Calculated properties

| Formula | Space group | Theory | Result |
|---|---|---|---|
| Co4Ni15Zn | P4/mmm, #123 | DFT (r2SCAN) | 3d orbital population per Co atom (occupied states) 7.7; occupied Co 3d band center relative to the Fermi level -2.88 eV; 3d orbital population per Ni atom (occupied states) 8.8; occupied Ni 3d band center relative to the Fermi level -2.39 eV; 3d orbital population per Zn atom (occupied states) 10; occupied Zn 3d band center relative to the Fermi level -7.42 eV |
| Mg6In2N | Fm-3m, #225 | DFT (r2SCAN) | wavelength of the dip in R(λ) 690 nm; reflectance R(λ_dip) 55 % |
| CaPdAs2 | Cmcm, #63 | DFT (r2SCAN) | 4d orbital population per Pd atom (occupied states) 9.2; occupied Pd 4d band center relative to the Fermi level -3.76 eV; 4s orbital population per As atom (occupied states) 1.8; occupied As 4s band center relative to the Fermi level -11.16 eV; 4p orbital population per As atom (occupied states) 3.8; occupied As 4p band center relative to the Fermi level -3.53 eV |
| BaSrAg2O4 | I4/mmm | DFT (r2SCAN) | avg. Bader charge (Ag) 0.80 e; avg. Bader charge (Ba) 1.54 e; avg. Bader charge (Sr) 1.62 e; avg. Bader charge (O) -1.19 e |